Calculations on a Zn atom (bonded to 4 O; 2.44 Å from the defect) at an O vacancy holding two H (charge 0; as two H on metals; the missing O was bonded to 4 Zn; nearest metals Zn at 1.9 Å, Zn at 1.9 Å, Zn at 2.3 Å, Zn at 2.4 Å and Zn at 3.1 Å) in amorphous In-Zn oxide (In:Zn = 1:5) with LAK on r2SCAN geometries (remark: such values missed their lab check; a learned potential made the glass) yield a quadrupole coupling C_Q of ⁶⁷Zn of 27.1 MHz.
With LAK on r2SCAN geometries, we obtain for a Zn atom (bonded to 4 O at 1.91 to 2.26 Å) in amorphous Ga-Zn-O with Ga:Zn = 1:2 (quenched sample no. 5, free of defects) (remark: such values missed their lab check; a learned potential made the glass) a quadrupole coupling C_Q of ⁶⁷Zn of 33.7 MHz.
Calculations on a Zn atom (bonded to 4 O; 2.66 Å from the defect) at interstitial H (charge -1; as H on metal; nearest metals Zn at 1.6 Å, Zn at 1.7 Å, Zn at 2.7 Å, Zn at 2.9 Å and Zn at 3.0 Å) in amorphous Ga-Zn oxide (Ga:Zn = 1:5) with DFT (r2SCAN) (remark: such values missed their lab check; a learned potential made the glass; usually not the lowest form at this charge; includes a lasting rearrangement of the glass; the sign means little, as η is near 1) yield a quadrupole coupling C_Q of ⁶⁷Zn of -25.8 MHz and a field-gradient asymmetry η of 0.97.